{"compound": "reaction acac* → CH3C(CH)O* + CH3CO* on Ir(211)", "system": "acac: acetylacetonate", "method": "harmonic transition-state theory on optB88-vdW//rev-vdW-DF2", "remark": "the same calculation in rev-vdW-DF2 missed its lab check on barriers", "log10 of the forward rate constant in s⁻¹ (200 °C)": 6.7, "log10 of the forward rate constant in s⁻¹ (300 °C)": 7.8, "log10 of the forward rate constant in s⁻¹ (400 °C)": 8.6, "log10 of the backward rate constant in s⁻¹ (300 °C, per site at unit coverages)": 1.5}
{"compound": "MoF5(a) + SiH3(a) → MoF4(a) + SiH3F(a) on a Mo(110) surface", "method": "harmonic transition-state theory on RPBE//rev-vdW-DF2", "remark": "the path may rise further; only an estimate, as no saddle converged", "log10 of the forward rate constant in s⁻¹ (200 °C, per site at unit coverages)": 3.8, "log10 of the forward rate constant in s⁻¹ (300 °C, per site at unit coverages)": 5.2, "log10 of the forward rate constant in s⁻¹ (400 °C, per site at unit coverages)": 6.1, "log10 of the backward rate constant in s⁻¹ (300 °C, per site at unit coverages)": -1.0}
{"compound": "reaction Ti(CH3NCH2)(N(CH3)2)Cl2* → Ti(N(CH3)2)Cl2* + CH3NCH2* on Si-terminated C54-TiSi2(111)", "method": "harmonic transition-state theory on optB88-vdW//rev-vdW-DF2", "remark": "the same calculation in rev-vdW-DF2 missed its lab check on barriers; only an estimate, as no saddle converged", "log10 of the forward rate constant in s⁻¹ (200 °C)": 5.5, "log10 of the forward rate constant in s⁻¹ (300 °C)": 6.9, "log10 of the forward rate constant in s⁻¹ (400 °C)": 7.9, "log10 of the backward rate constant in s⁻¹ (300 °C, per site at unit coverages)": 2.1}
{"compound": "the reaction CH2NH* → CH2N* + H* on Al/Rh-terminated RhAl(110)", "method": "harmonic transition-state theory on RPBE//rev-vdW-DF2", "log10 of the forward rate constant in s⁻¹ (200 °C)": 5.2, "log10 of the forward rate constant in s⁻¹ (300 °C)": 6.6, "log10 of the forward rate constant in s⁻¹ (400 °C)": 7.7, "log10 of the backward rate constant in s⁻¹ (300 °C, per site at unit coverages)": 2.7, "log10 of the reaction probability per collision from the gas (300 °C)": -6.9}
{"compound": "Ru(OH)* + H* → Ru* + H2O* on the aluminum-terminated (100) surface of RuAl", "method": "harmonic transition-state theory on optB88-vdW//rev-vdW-DF2", "remark": "the same calculation in rev-vdW-DF2 missed its lab check on barriers; a lower path, on which other bonds change too, may exist", "log10 of the forward rate constant in s⁻¹ (200 °C, per site at unit coverages)": -1.8, "log10 of the forward rate constant in s⁻¹ (300 °C, per site at unit coverages)": 0.6, "log10 of the forward rate constant in s⁻¹ (400 °C, per site at unit coverages)": 2.3, "log10 of the backward rate constant in s⁻¹ (300 °C, per site at unit coverages)": 7.5}
{"compound": "the reaction Ti(CH3CH(CH2)CH3)Cl3* → Ti(CH3C(CH2)CH3)Cl3* + H* on Al-terminated γ-TiAl(110)", "method": "harmonic transition-state theory on RPBE//rev-vdW-DF2", "remark": "further bonds break past the saddle", "log10 of the forward rate constant in s⁻¹ (200 °C)": 6.0, "log10 of the forward rate constant in s⁻¹ (300 °C)": 7.3, "log10 of the forward rate constant in s⁻¹ (400 °C)": 8.2, "log10 of the backward rate constant in s⁻¹ (300 °C, per site at unit coverages)": 10.6}
{"compound": "the reaction Ru(C6H6)(tmm)* → Ru(CH2C(CH)CH2)(C6H6)* + H* on Ru(0001)", "system": "tmm: trimethylenemethane", "method": "harmonic transition-state theory on r2SCAN+rVV10//rev-vdW-DF2", "remark": "the same calculation in rev-vdW-DF2 missed its lab check on barriers", "log10 of the forward rate constant in s⁻¹ (200 °C)": 7.0, "log10 of the forward rate constant in s⁻¹ (300 °C)": 7.9, "log10 of the forward rate constant in s⁻¹ (400 °C)": 8.6, "log10 of the backward rate constant in s⁻¹ (300 °C, per site at unit coverages)": -16.2, "log10 of the reaction probability per collision from the gas (300 °C)": 0.0}
{"compound": "CH3NC(CH3)N(a) → CH3CNCH3(a) + N(a) on the (110) face of CsCl-prototype RuSi terminated by both Ru and Si", "method": "harmonic transition-state theory on optB88-vdW//rev-vdW-DF2", "remark": "the same calculation in rev-vdW-DF2 missed its lab check on barriers", "log10 of the forward rate constant in s⁻¹ (200 °C)": 7.7, "log10 of the forward rate constant in s⁻¹ (300 °C)": 8.5, "log10 of the forward rate constant in s⁻¹ (400 °C)": 9.0, "log10 of the backward rate constant in s⁻¹ (300 °C, per site at unit coverages)": 9.4}
{"compound": "the reaction ring-C6* → chain-C6* on Si-terminated tetragonal MoSi2(112)", "system": "chain-C6: a chain of bare carbon atoms, ring-C6: a ring of bare carbon atoms", "method": "harmonic transition-state theory on r2SCAN+rVV10//rev-vdW-DF2", "remark": "the same calculation in rev-vdW-DF2 missed its lab check on barriers; a pose that displaces a surface atom is lower; the surface itself rearranges", "log10 of the forward rate constant in s⁻¹ (200 °C)": 3.0, "log10 of the forward rate constant in s⁻¹ (300 °C)": 4.8, "log10 of the forward rate constant in s⁻¹ (400 °C)": 6.1}
{"compound": "reaction cyclo[C(CHC)CHCHCHCH]* → CHCHCHC(CH)CHC* on Rh(111) precovered with 3.0 I per nm²", "system": "surface cell area 1.01 nm²", "method": "harmonic transition-state theory on RPBE//rev-vdW-DF2", "log10 of the forward rate constant in s⁻¹ (200 °C)": -1.2, "log10 of the forward rate constant in s⁻¹ (300 °C)": 1.3, "log10 of the forward rate constant in s⁻¹ (400 °C)": 3.0, "log10 of the backward rate constant in s⁻¹ (300 °C)": 9.4}
{"compound": "the reaction SiH2Cl2* → SiHCl2* + H* on Si-terminated Mo3Si(110)", "method": "harmonic transition-state theory on optB88-vdW//rev-vdW-DF2", "remark": "the same calculation in rev-vdW-DF2 missed its lab check on barriers", "log10 of the forward rate constant in s⁻¹ (200 °C)": 10.9, "log10 of the forward rate constant in s⁻¹ (300 °C)": 11.3, "log10 of the forward rate constant in s⁻¹ (400 °C)": 11.7, "log10 of the reaction probability per collision from the gas (300 °C)": 0.0}
{"compound": "the reaction CH3NHCHCH* → CH3NCHCH* + H* on Co/Si-terminated CoSi(100)", "method": "harmonic transition-state theory on optB88-vdW//rev-vdW-DF2", "remark": "the same calculation in rev-vdW-DF2 missed its lab check on barriers", "log10 of the forward rate constant in s⁻¹ (200 °C)": 5.6, "log10 of the forward rate constant in s⁻¹ (300 °C)": 6.8, "log10 of the forward rate constant in s⁻¹ (400 °C)": 7.7, "log10 of the backward rate constant in s⁻¹ (300 °C, per site at unit coverages)": 6.2}